Computed values

Compound  Case  Method  Remark  Result
(0001)-oriented β-Si3N4 with 6.0 NH2 and 6.0 NH surface species per nm²  band of the N-H stretch of hydrogen-bonded NH2 bonded to Hf and Si (the higher in wavenumber of 2 such; one mode per cell) at the reacting site before the step N-HfCl2(NH2)* + NH3 → N-HfCl(NH2)2* + HCl (earlier: HfCl4 binds at N-H and loses Cl as HCl, then NH3 replaces the grafted group's Cl with NH2, releasing HCl), cell area 1.5 nm²  PBEsol  not checked against measurements; rough, from few k-points  infrared intensity (per cell, summed over both in-plane directions) 38 km/mol
α-cristobalite SiO2(101) surface with 4.9 single silanol groups per nm²  band of the O-H stretch of OH bonded to Si (one mode per cell) at the reacting site after the step O-HfCl3* + H2 → O-HfHCl2* + HCl (earlier: HfCl4 binds at O-H and loses Cl as HCl), cell area 1.6 nm²  PBEsol  not checked against measurements; the product may have lower forms; rough, from few k-points  infrared intensity (per cell, summed over both in-plane directions) 800 km/mol
a-InGaZnO4 with 6.9 surface OH sites per nm²  band of the O-H stretch of OH bonded to Al and In (one mode per cell) at the reacting site after the step O-H* + AlMe3 → O-AlMe2* + CH4, cell area 1.2 nm²  PBEsol  not checked against measurements; one small patch, and a learned potential made the glass; the product may have lower forms  infrared intensity (per cell, field normal to the surface) 21 km/mol
clean Si(111)-2×2 with adatoms  band of the antisymmetric deformation of BH3 bonded to Si (2 modes per cell) at the reacting site after the step B2H6(g) → BH3* + BH3(g) (at an adatom and the nearest rest atom (bare Si and bare Si)), 1.5 nm² cell  r²SCAN+rVV10  not checked against measurements; the product may have lower forms  infrared intensity (per cell, field normal to the surface) 0.0 km/mol
(-111) facet of monoclinic ZrO2 hydroxylated to 4.5 bridging OH sites per nm²  band of the O-H stretch of OH bonded to Hf and two Zr (one mode per cell) at the reacting site after the step O-HfCl3* + H2O → O-HfCl2(OH)* + HCl (earlier: HfCl4 binds at O-H and loses Cl as HCl), cell area 1.3 nm²  rev-vdW-DF2  not checked against measurements; the product may have lower forms  infrared intensity (per cell, field normal to the surface) 7.8 km/mol
clean Mo(110)  band of the C-C stretch of CH bonded to two C and Ru (the lower in wavenumber of 2 such; one mode per cell) at the reacting site after the step RuCp2 → Ru(C5H5)* + C5H5*, cell area 1.1 nm²  PBEsol  not checked against measurements; the product may have lower forms  infrared intensity (per cell, field normal to the surface) 2.6 km/mol
clean Ru(0001)  band of the antisymmetric deformation of CH3 bonded to C (2 modes per cell) at the reacting site before the step Et* + H* → C2H6 (earlier: C2H6 dissociates at a bond to H), cell area 1.0 nm²  rev-vdW-DF2  not checked against measurements  infrared intensity (per cell, field normal to the surface) 0.6 km/mol
bare Ir(111)  band of the Al-Cl stretch of Cl bonded to Al and Ir (one mode per cell) at the reacting site after the step AlCl3 → AlCl2* + Cl*, 1.0 nm² cell  r²SCAN+rVV10  not checked against measurements; the product may have lower forms  infrared intensity (per cell, field normal to the surface) 6.9 km/mol
fully passivated Ge(100)-2×1 with one SH on each dimer atom along one side of the row and one H on each along the other  band of the rock of CH3 bonded to N (mixed with the antisymmetric N-C stretch of CH3 bonded to N; the 3rd highest in wavenumber of 3 such; 6 modes per cell) at the reacting site after the step S-H* + Hf(NMe2)4 → S-Hf(NMe2)3* + HNMe2, cell area 1.3 nm²  rev-vdW-DF2  not checked against measurements; the product may have lower forms  infrared intensity (per cell, field normal to the surface) 2.7 km/mol
Si0.5Ge0.5(100) with OH at each dimer's Si site and H at its Ge site, arranged on alternate sides of the dimer row  band of the symmetric Si-C stretch of CH3 bonded to Si (mixed with the symmetric Si-O stretch of O bonded to two Si; the lower in wavenumber of 2 such; one mode per cell) at the reacting site after the step O-H* + SiMe3(NMe2) → O-SiMe3* + HNMe2, cell area 1.2 nm²  rev-vdW-DF2  not checked against measurements; one random arrangement of the alloy; the product may have lower forms  infrared intensity (per cell, field normal to the surface) 0.3 km/mol
amorphous HfO2 with 6.7 OH per nm²  band of the bend of OH bonded to two Hf (mixed with the Hf-O stretch of OH bonded to two Hf; the 6th highest in wavenumber of 6 such; one mode per cell) at the reacting site before the step O-H* + O-HfCl3* → (O)2HfCl2* + HCl (earlier: HfCl4 binds at O-H and loses Cl as HCl), 1.2 nm² cell  PBEsol  not checked against measurements; one small patch, and a learned potential made the glass  infrared intensity (per cell, field normal to the surface) 25 km/mol
fluorinated rutile TiO2(110), with 5.2 terminal F and 5.2 bridging F per nm²  band of the symmetric Ti-F stretch of F bonded to two Ti (mixed with the motion of the slab's own bonds; 6 modes per cell), cell area 1.1 nm²  PBEsol  not checked against measurements; one of several forms of this termination; less sure, as it couples to atoms that were held; rough, from few k-points  infrared intensity (per cell, summed over both in-plane directions) 2.0 km/mol
(0001)-oriented SiC (4H polytype) with one OH bonded to each uppermost silicon atom  band of the O-H stretch of weakly hydrogen-bonded OH bonded to Si (one mode per cell) at the reacting site after the step O-H* + Hf(NMe2)4 → O-Hf(NMe2)3* + HNMe2, cell area 1.0 nm²  r²SCAN+rVV10  not checked against measurements; an idealized termination; the product may have lower forms  infrared intensity (per cell, field normal to the surface) 20 km/mol
clean Cu(100)  band of the Mo-O stretch of O bonded to two Cu and Mo (one mode per cell) at the reacting site after the step MoO2Cl2 → MoO2Cl* + Cl*, cell area 1.0 nm²  PBEsol  not checked against measurements; the product may have lower forms  infrared intensity (per cell, field normal to the surface) 0.1 km/mol